Simulation summary

According to DFT (r2SCAN), decohesion at a (0001) layer of interstitial hydrogen atoms in hexagonal Ru (space group P6<sub>3</sub>/mmc, No. 194) (5.26 H per nm² or 1 per 3 primitive cells of the plane, neutral cell, cut between atomic planes 2.13 Å apart) (remark: not checked against measurements) has a change in the rigid work of separation per H atom (from the pure crystal's) of -1.09 eV, a peak traction (in rigid separation) of 35.4 GPa and a relative change in the peak traction (from the pure crystal's) of -10.7 %.